Computed values

Q: What does r2SCAN on HSE06 geometries give for substitutional Os on the Si site (OsSi) in alpha-quartz silica (P3$_{2}$21) (charge -1, spin 3/2, about C2 symmetry, nucleus: O with 2 Si at 1.60 to 1.62 Å, 4.36 Å from the atom with the most spin, mean of 2 alike) (remark: in a test radical the isotropic part was over 25% off the all-electron value)?
A: The isotropic hyperfine parameter a for ¹⁷O is -0.62 MHz and the electron–nuclear dipolar coupling constant T for ¹⁷O (A∥ = A$_{iso}$ + 2T) is -0.18 MHz.

Q: What does DFT (r2SCAN) give for a Ga atom (bonded to 4 O; 2.71 Å from the defect) at interstitial H (charge -1; as a hydroxyl; nearest metals Ga at 2.3 Å, Ga at 2.3 Å, Ga at 2.7 Å, In at 2.8 Å and In at 2.9 Å) in amorphous In-Ga-Zn oxide (In:Ga:Zn = 2:3:1) (remark: such values missed their lab check; a learned potential made the glass; metals trap two of the electrons, and in HSE06 such forms are almost never as stable as charge +1; the sign means little, as η is near 1)?
A: The ⁷¹Ga quadrupole coupling constant (C_Q) is -12.5 MHz and the electric-field-gradient (EFG) asymmetry η is 0.98.

Task: estimate the HSE06 on r2SCAN geometries result for a Ga atom (bonded to 4 O; 3.89 Å from the defect) at an O vacancy (charge +2; the missing O was bonded to 2 In and 2 Ga; nearest metals Ga at 1.7 Å, Ga at 2.2 Å, In at 2.5 Å, In at 2.9 Å and Ga at 3.1 Å) in amorphous InGaO_x (In/Ga = 1/5) (remark: such values missed their lab check; a learned potential made the glass; includes a lasting rearrangement of the glass).
Answer: ⁷¹Ga quadrupole coupling constant (C_Q) 20.2 MHz

Q: What does rev-vdW-DF2//r2SCAN+rVV10 give for the reaction OH* + tBuOH → OtBu* + H2O (surface group's replacement) on hydroxylated (0001) surface of hexagonal La$_{2}$O$_{3}$ with 10.0 OH groups per nm² (periodic surface cell, 1.20 nm²) (remark: not checked against measurements; no saddle was found; the barrier may be largely the molecule's release from another site; the product isn't quite the equation's)?
A: The energy barrier measured from the adsorbed state is 1.12 eV.

Task: estimate the HSE06 on r2SCAN geometries result for a Ga atom (bonded to 5 O; 3.60 Å from the defect) at an O vacancy holding two H (charge 0; as two H on metals; the missing O was bonded to 2 In and 1 Ga; nearest metals Ga at 2.0 Å, In at 2.0 Å, In at 2.2 Å, Ga at 3.2 Å and Ga at 3.4 Å) in amorphous In-Ga-Zn oxide (In:Ga:Zn = 3:2:1) (remark: such values missed their lab check; a learned potential made the glass).
Answer: ⁷¹Ga quadrupole coupling constant (C_Q) 18.0 MHz

Q: What does r2SCAN molecular dynamics give for the recoil ejection of GeCl from the surface of initially bare Ge(100), with buckled dimers (p(2×2)), then modified (added HCl: 0.8 per nm²) (kick along the outward normal to the group GeCl as a whole, which has 3 Ge-Ge bonds to the surface and whose Ge lies 2.04 Å below the highest atom, 1.28 nm² cell at 0 K, one trajectory after a recoil of 6.716 eV)?
A: The height gain of the GeCl after 165.79 fs is 3.52 Å, the height gain of the GeCl after 209.79 fs is 4.02 Å and the height gain of the GeCl after 260.39 fs is 4.51 Å.

Q: What does HSE06 on r2SCAN+rVV10 geometries give for wurtzite GaN with 16.7% Li and 16.7% Nb on the cation sublattice (zero stress, single Ga$_{32}$Li$_{8}$Nb$_{8}$N$_{48}$ SQS, homogeneous polarization switching via the nonpolar h-BN-like phase) (remark: not checked against measurements; a structure has almost no gap, so the k-mesh may be too coarse)?
A: The ΔE$_{sw}$ (switching barrier) is 179.3 meV per formula unit.

Q: What does rev-vdW-DF2 give for SiHCl$_{2}$ adsorbate on Ni/Si-terminated NiSi(111) with a preadsorbed iPr-dad density of 0.6 nm⁻² (1.54 nm² cell, iPr-dad: 1,4-diisopropyl-1,4-diazabutadiene)?
A: The adsorbate net charge from Bader charge analysis is -0.33 e, the Δφ on adsorption is 0.34 eV and the harmonic ν$_{max}$ of the adsorbate is 2138 cm-1.

Q: What does r2SCAN+rVV10 give for a surface O atom (bonded to 3 Ru, and to Si of the adsorbate; 0.1 Å above the adsorbate-free surface's top heavy atom) beside intact adsorbed SiI4 on Ru(0001), with a quarter layer of O in hcp hollows (2×2) (coverage 0.99 per nm²) (remark: at best metastable, as a reacted form is lower)?
A: The bonded O–Ru distance is 2.12 Å and the O(surface)-Si(adsorbate) bond distance is 1.68 Å.

Q: What does DFT (r2SCAN) give for a complex of substitutional Au and a vanadium interstitial defect in silicon-I (overall spin moment 2 μB when the defect charge is +2, 1 μB when it is +1) (remark: may be a broken-symmetry spin state; one charge would lose its carrier to a band; such values missed their lab check)?
A: The E$_{rel}$ (q = +2, from the q = +1 geometry) is 0.06 eV, the Huang–Rhys factor S for relaxation in charge state +2 from the geometry of charge state +1 is 2.7, the effective phonon energy at charge +2, +2/+1 configuration coordinate is 21 meV, the E$_{rel}$ (q = +1, from the q = +2 geometry) is 0.06 eV, the Huang–Rhys factor S for relaxation in charge state +1 from the geometry of charge state +2 is 2.8 and the effective phonon energy at charge +1, +2/+1 configuration coordinate is 22 meV.

Task: estimate the RPBE//rev-vdW-DF2 result for the reaction MoH2(EtCp)2* → MoH2(cyclo[C(CH2CH2)CHCHCHCH])(EtCp)* + H* on Mo(110) precovered with 9.1 NH per nm² (cell cross-section 1.75 nm^2) (remark: the layer rearranges into a higher form than its reference, and a lower one may exist; an adsorbate's ring lies on the surface, and has nearly left its metal; the layer has a lower arrangement that the search missed; the program warned about an electronic state; the reactant is unbound in this method, so this means little).
Answer: reaction barrier measured from the adsorbed reactant 1.56 eV

Task: estimate the rev-vdW-DF2 result for the reaction Ir(EtCp)(cod)* → Ir(cyclo[CCH2CH2CHCHCH2CH2CH])(EtCp)* + H* on Ir(211) precovered with 7.7 NH per nm² (1.82 nm² cell, cod: 1,5-cyclooctadiene).
Answer: TS C···H distance (bond cleavage) 1.50 Å, magnitude of the imaginary vibrational wavenumber at the saddle point, slab kept rigid 907 cm-1, net Bader charge of the adsorbate at the transition state -0.02 e and ZPE correction to the forward barrier -0.20 eV

Q: What does optB88-vdW//rev-vdW-DF2 give for the reaction Si3H8* → SiH3SiH2* + SiH3* on Si-terminated MnP-type RhSi(011) (axes b < a < c) precovered with 4.4 CH2CHCH2 per nm² (1.58 nm² cell) (remark: the same calculation in rev-vdW-DF2 missed its lab check on clean surfaces' barriers; the layer rearranges into a higher form than its reference, and a lower one may exist; no saddle, and the path may rise further)?
A: The ΔE from the separately adsorbed products to the top of the proposed path is 3.64 eV.

Q: What does hybrid DFT (HSE06) give for a complex of substitutional Mg on the Hf site and a vacancy on the O sublattice (MgHf–VO) in ordered Hf$_{0.5}$Zr$_{0.5}$O$_{2}$ (Pc) (polar orthorhombic phase, Hf and Zr in alternate (001) planes, charge -1, spin 1/2, on the O site with 2 Hf and 1 Zr at a mean 2.11 Å, about C1 symmetry, nucleus: Hf with 6 O at 2.01 to 2.23 Å, 3.58 Å from the atom with the most spin) (remark: the isotropic part lacks core polarization)?
A: The ¹⁷⁷Hf Fermi contact hyperfine interaction is 81.0 MHz and the dipolar ¹⁷⁷Hf hyperfine coupling constant T (A∥ = a$_{iso}$ + 2T) is 9.36 MHz.

Q: What does PBEsol on HSE06 geometries give for a complex of substitutional Al on the B site and substitutional Si on the B site (AlB–SiB) in hexagonal boron nitride (at the measured lattice, charge 0, spin 1/2, about C1 symmetry, nucleus: Al with 4 N at 1.75 to 2.07 Å, part of the defect, 2.78 Å from the atom with the most spin) (remark: the isotropic part lacks core polarization)?
A: The a$_{iso}$(²⁷Al) is -3.52 MHz and the b(²⁷Al) = (A$_{∥}$ − A$_{iso}$)/2 is 0.68 MHz.

Q: What does HSE06 on r2SCAN geometries give for an O atom (bonded to 3 In and 1 Zn; 2.69 Å from the defect) at interstitial H (charge -1; as H on metal; nearest metals Zn at 1.7 Å, In at 1.9 Å, In at 2.7 Å, In at 3.3 Å and Ga at 3.3 Å) in amorphous oxide with a metal composition of In:Ga:Zn = 5:1:3 (remark: such values missed their lab check; a learned potential made the glass; usually not the lowest form at this charge)?
A: The ¹⁷O quadrupole coupling C_Q (eQV_zz/h) is 2.61 MHz.

Task: estimate the r2SCAN+rVV10 result for thulium-doped tetragonal Hf$_{0.5}$Zr$_{0.5}$O$_{2}$ (space group P42/nmc) with Tm on 6.25% of its cation sites and compensating vacancies on 1.56% of its O sites (0 GPa, Hf$_{15}$Zr$_{15}$Tm$_{2}$O$_{63}$ quasirandom supercell, single configuration) (remark: this method missed its lab check).
Answer: mean strain-clamped static permittivity, electronic plus ionic 46.4, minimum principal value of the static relative permittivity tensor at fixed strain 20.3, intermediate principal static dielectric constant (strain-clamped) 54.1 and greatest principal value of the static relative permittivity tensor at zero strain change 64.9

Task: estimate the HSE06 on r2SCAN geometries result for a Ga atom (bonded to 4 O; to 5 O without the defect; 1.84 Å from the defect) at an O vacancy (charge 0; the missing O was bonded to 3 Ga; nearest metals Ga at 1.6 Å, Ga at 1.8 Å, Ga at 2.1 Å, Ga at 3.1 Å and Ga at 3.3 Å) in amorphous Ga2O3 (remark: such values missed their lab check; a learned potential made the glass).
Answer: ⁷¹Ga quadrupole coupling constant (C_Q) -4.8 MHz

Task: estimate the r2SCAN with a full core hole result for an O atom (of a hydroxyl; neighbours Zn at 1.99 Å (which has 4 O), In at 2.30 Å (6 O), In at 2.46 Å (6 O); H at 0.983 Å; 0.98 Å from the defect) at interstitial H (charge +1; as a hydroxyl; nearest metals Zn at 2.4 Å, Zn at 2.6 Å, In at 2.7 Å, In at 2.9 Å and In at 2.9 Å) in amorphous InZnO_x (In/Zn = 2/1) (broadened by 1 eV, energy scale aligned to the experimental peak of ZnO) (remark: not checked against measurements; a learned potential made the glass).
Answer: O K-edge σ$_{abs}$ at peak 1 of 3 1.00 Mb, σ$_{abs}$ at O K-edge peak 2 of 3 1.14 Mb and photoabsorption cross-section σ at the 3rd of 3 O K-edge peaks 0.93 Mb

Q: What does r2SCAN+rVV10 give for the band of the O-H stretch of hydrogen-bonded OH bonded to Ga (one mode per cell) at the reacting site after the step O-H* + MoO2Cl2 → O-MoO2Cl* + HCl on GaAs(110) surface with each top-layer Ga capped by one OH and each top-layer As by one H (supercell cross-section 1.4 nm²) (remark: not checked against measurements; the product may have lower forms)?
A: The IR band intensity per simulation cell (electric field along the surface normal) is 59 km/mol.

Task: estimate the DD-PBE0 on HSE06 geometries result for a complex of substitutional Si on the Y site and substitutional Zr on the Y site (SiY–ZrY) in cubic yttrium oxide (charge +1, spin 1/2, on the Y site with 6 O at a mean 2.28 Å and the Y site with 6 O at a mean 2.28 Å, about C1 symmetry, nucleus: O with 1 Zr at 2.19 Å and 3 Y at 2.25 to 2.34 Å, 2.19 Å from the atom with the most spin) (remark: this charge is never the stable one).
Answer: isotropic hyperfine parameter a for ¹⁷O -8.16 MHz, electron–nuclear dipolar coupling constant T for ¹⁷O (A∥ = A$_{iso}$ + 2T) -2.58 MHz, quadrupolar coupling constant χ of oxygen-17 -1.11 MHz and Voronoi atomic spin population ρ 0.047 electrons

Task: estimate the DFT (r2SCAN) result for migration of the Cr interstitial in cubic Ta (tantalum) (Im$\bar{3}$m) (remark: not checked against measurements).
Answer: highest saddle-point energy along the Cr diffusion path relative to bulk Cr 4.09 eV

Task: estimate the ωB97M-V//ωB97X-D3(BJ) result for the reactant complex of the gas-phase insertion Si(CH3)3(N(CH3)2) + GeH2 → CH3GeH2Si(CH3)2N(CH3)CH3 (singlet) (remark: not checked against measurements).
Answer: ΔH(298 K) relative to separated reactants -110.7 kJ/mol

Q: What does transition-state theory with Eckart tunneling on r2SCAN-D4//ωB97X-D3(BJ) give for the gas-phase reaction MoH2Cp2 + Si(NH2)4 → MoH(NHSi(NH2)3)Cp2 + H2 (second reactant: a molecular model of an amino group; surface modeled: silicon nitride) (remark: not checked against measurements)?
A: The log10 rate constant (cm3 molecule-1 s-1, 100 °C, high-P limit) is -52.6, the log10 rate constant (cm3 molecule-1 s-1, 200 °C, high-P limit) is -44.6, the log10 rate constant (cm3 molecule-1 s-1, 300 °C, high-P limit) is -39.4 and the log10 rate constant (cm3 molecule-1 s-1, 400 °C, high-P limit) is -35.8.